Simulation summary

| compound | symmetry | case | method | remark | result |
|---|---|---|---|---|---|
| Hg2 La1 | P6/mmm, #191 | - | WC | - | electronic DOS in a window of about ±0.2 eV centered on the Fermi energy 0.683 states/eV per atom; mean magnitude of the group velocity on the Fermi surface 5.628 10⁵ m/s |
| (11-20)-oriented Pb1 Se2 Ta1 surface | P-6m2, #187 | 8.5 Å slab | LDA | doubtful | electronic DOS in a window of about ±0.2 eV centered on the Fermi energy 0.333 states/eV per atom |